First-principles data

When the reaction Cl* + AlMe2* → AlMe2Cl (ligand's removal by a reducing agent's fragment; following AlMe2Cl → AlMe2* + Cl*; the grafted Al is bonded to three Cu of the surface) on adsorbate-free Cu(111) (lateral cell area of 0.88 nm²) is calculated with rev-vdW-DF2//r2SCAN+rVV10 (remark: not checked against measurements; no saddle was found), the overall barrier (largest rise from any state to a later one, desorption included) is 0.97 eV.